Relaxed structures from a DFT study of interstitial Si near the interface of SiO2 on Si3N4

They can include metastable forms and reference structures, such as a clean host or a free molecule. Learned potentials proposed many of the starting structures, and made any amorphous part.

A periodic cell (H22N162O150Si195, charge +4), relaxed in HSE06:
529
Lattice="11.3 11.3 0 -11.3 11.3 0 0.0291 0.0511 25.4063" pbc="T T T"
O -4.976 10.125 0.13
O 6.271 10.215 0.119
Si -4.423 8.602 0.222
Si 7.01 8.803 0.225
O 8.532 9.072 0.248
O -2.254 5.846 0.343
N 1.86 6.434 0.253
Si -8.073 9.721 0.301
O -0.802 10.572 0.348
O -2.322 17.256 0.315
N 1.801 17.742 0.342
Si 5.264 7.235 0.407
N -0.56 7.824 0.385
Si 3.245 9.707 0.377
N -0.55 19.17 0.443
O -0.647 21.95 0.354
Si -1.667 2.185 0.69
O 5.051 5.719 0.706
Si -1.697 13.542 0.689
N -7.079 8.36 0.774
N 1.675 9.236 0.806
O 5.002 17.223 0.775
O -0.2 2.846 0.907
O -0.244 14.232 0.928
N 1.705 20.538 0.892
Si 1.146 1.896 1.045
N 4.172 8.37 0.981
Si 1.141 13.326 1.047
Si -5.07 15.885 1.024
N -7.507 11.123 1.1
N 3.784 11.138 1.118
Si 6.122 16.102 1.091
Si 3.517 3.779 1.225
N -2.957 3.074 1.303
Si -5.781 10.858 1.292
Si 5.515 10.989 1.296
N -3.046 14.377 1.307
Si 3.472 15.131 1.332
Si -1.273 6.57 1.397
Si -1.292 17.919 1.386
O -8.739 13.808 1.5
N 6.273 12.4 1.608
N -6.191 14.695 1.65
N 6.485 7.849 1.704
N -5.008 12.267 1.664
O 2.548 13.836 1.661
N -4.654 7.945 1.806
N 9.252 12.117 1.845
N -2.029 12.172 1.829
N 5.082 14.838 1.751
Si 1.585 6.097 1.92
Si -0.672 11.133 1.903
Si 10.646 11.127 1.948
N -0.039 5.488 1.962
N -0.118 16.804 1.991
Si 1.517 17.422 1.967
Si -3.524 12.857 2.113
Si 7.793 12.903 2.104
N 0.69 12.175 2.203
N 0.703 0.859 2.289
N 2.77 4.915 2.259
N 2.703 16.255 2.344
N -4.164 5.277 2.413
Si -6.26 8.376 2.353
N -4.196 16.522 2.391
Si 5.022 8.544 2.541
Si 1.319 9.178 2.55
Si 1.32 20.475 2.587
Si -5.784 13.388 2.735
Si 5.536 13.502 2.744
Si -3.231 3.9 2.794
N -0.291 9.747 2.833
N -6.094 10.007 2.804
N 5.289 10.16 2.842
Si -3.266 15.153 2.843
N -2.194 18.424 2.844
Si -3.888 6.915 2.939
N -2.122 7.087 2.87
H -1.005 9.034 2.942
Si -7.535 10.978 2.898
Si 3.769 11.078 2.918
Si -3.92 18.131 2.941
N -0.309 21.043 2.872
N 1.535 7.521 3.015
H -1.026 20.333 2.951
N 1.474 18.826 3.072
Si -0.28 4.607 3.434
N -4.236 13.817 3.435
N 7.098 13.866 3.422
H 3.649 18.119 3.445
H 3.494 7.133 3.527
N -8.913 10.163 3.535
N 2.413 10.168 3.481
Si -0.328 15.919 3.456
N -7.001 12.532 3.643
N 4.319 12.604 3.641
N 0.924 3.419 3.702
N -1.774 3.853 3.723
N -6.887 7.441 3.66
N 0.866 14.722 3.735
Si 2.434 4.221 3.797
N 4.375 7.564 3.757
Si 0.713 12.992 3.817
N -1.811 15.135 3.756
Si 0.727 1.698 3.864
Si 2.37 15.538 3.86
H -1.558 1.893 4.123
H -1.542 13.231 4.127
N -0.837 12.566 4.41
N -0.822 1.302 4.474
Si -1.628 6.707 4.521
N 6.792 7.39 4.51
Si -1.652 18.05 4.491
N -0.113 5.996 4.602
N -4.467 7.366 4.558
N -0.158 17.313 4.618
N 2.452 5.655 4.67
Si 1.366 6.895 4.686
N 2.397 16.962 4.739
Si 1.342 18.222 4.725
N -9.33 12.44 4.931
N 1.975 12.431 4.869
N 3.467 3.513 4.96
N 3.415 14.829 5.008
N -2.891 16.886 5.034
N -2.841 5.551 5.097
Si -6.053 7.192 5.141
Si -9.404 10.713 5.118
Si 1.894 10.713 5.083
Si -7.766 13.15 5.123
Si 3.523 13.174 5.121
Si 5.238 7.193 5.187
H -3.867 13.766 5.207
H 7.416 13.779 5.214
Si -2.249 4.017 5.445
Si -2.285 15.366 5.47
N 0.327 10.418 5.644
N 0.328 21.723 5.692
N -2.029 7.781 5.813
Si -1.025 11.609 5.755
Si 10.293 11.625 5.804
N -2.051 19.112 5.797
Si 3.318 4.973 5.928
Si -3.507 6.844 5.902
Si -3.519 18.181 5.873
N 4.88 5.652 5.995
N -3.231 14.042 5.963
N 8.072 14.021 5.962
Si 3.303 16.299 5.969
N 4.869 16.959 6.009
N 1.881 7.684 6.158
N 3.079 10.148 6.215
N -2.389 10.689 6.25
N 1.855 19.003 6.207
H -0.394 4.957 6.343
N -8.23 10.151 6.263
N 8.928 10.696 6.28
H 5.551 10.671 6.433
H -0.542 16.441 6.421
N -6.236 8.268 6.53
N 5.077 8.279 6.546
H -5.761 10.674 6.47
N -1.087 4.275 6.623
N -7.129 12.848 6.712
N 4.176 12.837 6.686
N -1.199 15.723 6.696
Si -7.939 8.524 6.79
Si 3.36 8.53 6.762
Si -2.015 9.09 6.858
Si -1.991 20.398 6.886
Si -7.034 11.143 7.009
Si 4.278 11.138 6.974
N -0.56 0.854 7.344
N 2.297 5.159 7.343
N -0.573 12.162 7.284
N -4.292 17.867 7.343
N -4.292 6.555 7.375
Si 0.351 10.653 7.355
N 2.286 16.487 7.38
Si -5.487 16.567 7.405
Si 5.795 16.575 7.424
Si 0.366 21.945 7.401
Si -3.825 13.797 7.552
Si 7.474 13.796 7.553
N 6.066 14.846 7.648
Si 1.837 6.787 7.699
N -3.605 9.164 7.713
N 7.71 9.166 7.732
Si -3.321 10.898 7.735
N -5.227 14.849 7.65
Si 1.832 18.108 7.747
Si -4.971 8.136 7.831
Si 6.346 8.146 7.831
Si 7.991 10.906 7.753
N -0.543 9.287 7.899
N -4.499 12.182 7.92
N 6.8 12.175 7.919
N -0.535 20.584 7.957
N 1.627 11.532 8.115
Si -6.608 13.859 8.114
Si 4.676 13.86 8.09
Si -1.03 3.785 8.221
N -9.662 11.516 8.174
N 0.572 14.485 8.231
N 0.61 3.158 8.268
N 3.159 7.707 8.281
Si -1.06 15.13 8.257
N 3.168 19.009 8.323
Si 0.542 1.5 8.436
Si 0.522 12.819 8.375
N -2.363 2.717 8.505
N -2.368 14.03 8.499
Si 1.977 4.066 8.629
Si 1.95 15.375 8.626
N -7.088 10.873 8.735
N 4.207 10.851 8.698
N 4.925 5.561 8.809
N 4.909 16.852 8.841
N 0.594 6.947 8.898
N -7.995 14.43 8.934
N 3.257 14.393 8.874
N 0.59 18.262 8.954
Si 0.223 8.6 9.243
N -2.413 11.165 9.17
N 8.888 11.172 9.194
Si 5.661 11.684 9.229
Si -5.626 11.686 9.251
Si 0.242 19.915 9.318
Si -6.997 7.026 9.432
Si 4.301 7.03 9.368
N -5.675 8.154 9.447
N 5.622 8.156 9.43
Si 2.576 10.989 9.416
N -1.082 4.869 9.544
Si -8.702 10.993 9.472
Si -1.898 12.768 9.565
Si 9.417 12.771 9.591
N -1.086 16.177 9.612
H -6.027 16.298 9.574
H 5.291 16.303 9.602
N -6.177 13.179 9.739
N 5.087 13.166 9.708
N 1.657 9.566 9.827
N -0.217 12.598 9.938
N 1.69 20.868 9.892
N -0.206 1.293 9.997
H -1.919 4.815 10.105
N 1.709 4.832 10.161
Si 0.241 5.741 10.159
H -1.891 16.071 10.21
N 1.704 16.13 10.165
Si 0.25 17.05 10.211
N -4.821 10.65 10.293
N 6.476 10.661 10.291
Si 3.557 13.611 10.411
Si -7.692 13.631 10.468
Si -3.236 11.177 10.662
Si 8.06 11.189 10.676
N -8.878 12.341 10.71
N 2.393 12.309 10.659
N -0.451 8.69 10.821
Si -5.425 9.14 10.831
Si 5.856 9.16 10.796
N 3.826 6.528 10.947
N -0.399 19.992 10.913
H -2.545 7.027 10.997
N -2.869 12.881 10.957
N 8.446 12.878 10.991
N 3.86 17.806 11.025
H -2.51 18.349 11.05
Si 2.929 5.05 11.338
Si 0.634 12.2 11.34
Si 2.927 16.335 11.342
Si 0.651 0.888 11.401
Si 1.086 9.254 11.405
Si 1.171 20.529 11.486
Si -1.369 7.54 11.708
N 3.669 14.789 11.709
N -0.166 6.257 11.782
N 4.412 9.257 11.801
N -7.538 14.862 11.783
N -0.129 17.561 11.849
Si -1.327 18.835 11.772
O 6.973 8.728 11.942
O -4.242 8.752 11.911
N -6.817 9.171 11.91
Si 3.649 7.742 12.124
N 0.903 10.704 12.24
N -2.592 10.775 12.229
N 8.688 10.752 12.242
Si -7.529 7.64 12.317
N 1.958 8.054 12.329
N -10.366 10.699 12.291
N 2.044 19.336 12.424
Si -2.237 12.493 12.473
Si 9.072 12.475 12.507
N -0.529 1.615 12.634
N -0.533 12.922 12.569
O 2.223 5.464 12.754
O 2.24 16.738 12.773
Si 1.105 6.63 12.862
Si 1.158 17.93 12.937
Si -3.859 9.946 12.987
Si 7.416 9.932 12.987
N -5.213 11.066 13.034
N 6.074 11.065 13.043
O 5.622 16.038 12.952
Si 4.582 10.273 13.232
N -1.677 8.18 13.269
Si -6.683 10.232 13.315
Si 4.516 14.862 13.255
N -1.725 19.444 13.336
H -1.194 9.064 13.385
Si -6.815 14.844 13.415
N 4.527 7.162 13.529
O -8.042 11.089 13.54
O 3.248 11.143 13.489
H -1.156 20.262 13.538
O -3.286 12.973 13.649
O 5.367 13.547 13.627
O -5.664 16.039 13.569
Si 1.681 10.778 13.742
O 8.018 12.932 13.687
O -5.944 13.526 13.656
N -6.632 7.052 13.757
Si -9.612 10.757 13.813
Si -5.266 5.973 13.915
O -3.819 6.761 13.867
Si 5.887 6.247 13.97
Si -4.8 12.443 13.96
Si 6.483 12.461 13.961
O -3.863 17.979 14.041
Si 0.107 13.218 14.097
O 1.157 14.433 14.14
Si 0.092 1.913 14.176
O 1.108 3.161 14.313
O 0.787 6.885 14.451
Si -2.856 7.942 14.487
O 0.813 18.19 14.514
N -3.697 9.441 14.633
O 1.537 9.438 14.619
N 7.521 9.411 14.643
O -10.341 11.923 14.627
O 0.939 11.906 14.587
O 3.569 15.109 14.6
Si -2.887 19.243 14.558
O 3.531 3.741 14.742
O 1.426 20.754 14.704
N 4.808 9.524 14.844
N -6.424 9.543 14.898
Si 4.352 7.933 15.023
Si -6.785 7.921 15.243
O -1.039 13.475 15.189
O -1.063 2.154 15.263
O -5.038 5.195 15.331
Si 1.468 8.027 15.359
Si 2.19 14.695 15.37
Si 2.173 3.303 15.532
O -4.879 11.822 15.473
O 6.354 11.818 15.474
Si 1.503 19.335 15.454
Si -4.98 10.178 15.611
Si 6.243 10.19 15.58
O 5.541 6.811 15.684
O 2.996 7.586 15.783
O 3.03 18.971 15.806
O -2.123 7.731 15.919
O -2.223 19.067 16.014
O 2.386 13.293 16.215
O -8.925 13.181 16.32
O -5.696 7.399 16.353
O 1.408 15.746 16.391
O 1.54 4.388 16.622
Si -4.951 5.996 16.726
O 0.818 8.278 16.812
Si -1.039 13.239 16.775
Si -1.057 1.98 16.858
O -0.786 5.789 16.942
O -1.06 16.981 16.906
O 0.786 19.5 16.892
O -2.511 12.745 17.15
Si 6.043 6.313 17.218
O -5.07 9.93 17.224
O 6.063 9.868 17.181
O 0.104 12.197 17.223
O 8.757 12.833 17.211
O 0.066 0.933 17.327
Si -1.982 6.833 17.25
O 2.072 10.637 17.292
Si 1.71 12.259 17.288
O -5.698 16.086 17.332
Si -2.094 18.136 17.321
O -3.472 6.191 17.39
Si -9.632 12.147 17.403
Si 0.116 15.958 17.393
Si 0.195 4.663 17.537
O -9.36 10.53 17.484
O -3.71 17.752 17.53
O -0.697 3.338 17.64
O -0.695 14.584 17.565
O 5.508 16.404 17.734
Si 1.375 9.325 17.909
O 5.027 7.288 18.092
Si 1.197 20.509 18.108
O 4.682 14.065 18.352
Si -3.266 12.994 18.538
O -1.535 7.604 18.634
Si -5.394 10.69 18.613
Si 5.806 10.713 18.561
Si 7.95 13.033 18.576
O -6.606 14.024 18.563
O -3.95 14.47 18.571
O 7.249 14.482 18.626
Si -5.421 15.099 18.613
O 2.615 8.442 18.731
O 6.861 11.878 18.663
O -4.442 11.961 18.728
O 2.269 12.837 18.691
Si 5.794 15.187 18.73
O -1.626 18.779 18.727
O -6.867 11.35 18.787
O 4.376 11.431 18.761
O -9.017 12.774 18.767
O -0.215 20.959 18.787
O 0.121 9.633 18.856
O 0.558 16.416 18.862
Si 3.79 7.468 19.043
O 0.566 5.123 19.061
Si 3.825 12.929 19.112
Si -7.469 12.788 19.202
O 2.097 19.676 19.185
Si -1.145 8.869 19.575
Si -1.328 20.118 19.605
O -2.2 12.74 19.709
O 8.512 9.492 19.796
O -2.541 9.633 19.831
O 5.959 9.692 19.842
O 8.973 12.737 19.779
O -5.117 9.742 19.901
O -5.44 16.149 19.875
O 5.718 15.896 20.168
O 3.848 17.874 20.234
O 3.814 6.467 20.258
Si 0.747 16.268 20.458
Si 2.508 18.767 20.48
Si 0.591 4.802 20.641
O 3.91 13.383 20.654
O 1.853 15.106 20.674
O 1.819 3.777 20.841
Si 7.281 9.74 20.818
O -7.505 13.147 20.773
Si -3.812 9.795 20.86
O 1.318 17.728 20.906
Si 4.949 5.46 21.048
O -0.528 8.787 21.103
Si 4.845 16.9 21.081
O -0.746 20.001 21.119
O -0.633 15.83 21.247
O -0.796 4.276 21.296
Si 8.827 12.179 21.284
Si -2.321 12.291 21.255
O 0.963 6.256 21.381
O 7.512 11.213 21.474
O -3.591 11.289 21.514
Si -8.205 14.368 21.547
Si 3.131 14.536 21.485
O 10.102 11.271 21.649
O 4.188 4.256 21.749
O -1.026 11.406 21.657
O 2.839 19.78 21.711
O 2.745 8.354 21.846
O -5.468 6.505 21.96
O -3.904 8.638 21.991
O 7.112 8.615 21.979
O -2.344 13.725 22.009
O 3.991 15.826 21.955
O 5.677 6.433 22.086
O 8.76 13.55 22.14
Si -0.423 10.025 22.174
Si -0.517 21.218 22.193
Si 1.934 7.027 22.361
Si -1.225 14.843 22.42
O 1.053 21.562 22.402
Si -1.389 3.328 22.514
O 1.162 10.415 22.458
O 2.655 13.739 22.785
O -0.127 2.398 22.921
Si -4.435 7.347 22.86
Si 6.763 7.335 22.913
O -8.703 13.76 22.928
Si -9.139 9.216 22.967
Si 2.247 9.408 23.001
O -0.001 13.956 22.956
O 2.806 6.03 23.238
O -3.251 17.721 23.221
O -3.181 6.393 23.274
O -1.065 9.453 23.525
O -1.228 20.746 23.568
Si 1.223 2.624 23.741
O -1.994 4.193 23.736
O 1.305 8.091 23.662
Si 1.411 14.225 23.661
O -1.893 15.64 23.666
O 1.461 15.896 23.739
O 1.265 19.445 23.799
O 3.678 17.828 23.99
O -8.103 9.84 24.056
O 3.299 9.819 24.117
O 1.086 4.225 24.153
Si -2.967 5.281 24.449
N -5.157 7.757 24.361
Si -2.927 16.629 24.396
N 6.241 7.814 24.497
Si 2.279 5.228 24.562
Si 2.551 16.782 24.573
H 9.491 13.03 24.739
H -1.817 13.131 24.718
O 1.367 1.52 24.906
O 1.489 13.174 24.894
O -4.316 15.966 24.945
O -4.381 4.722 25.037
O 3.428 4.247 25.075
Si -6.578 7.153 25.1
Si -1.334 9.261 25.107
O 3.363 15.521 25.186
Si -1.224 20.636 25.17
O -2.844 8.852 25.317
Si 1.083 7.932 25.376
Si 1.109 19.268 25.391
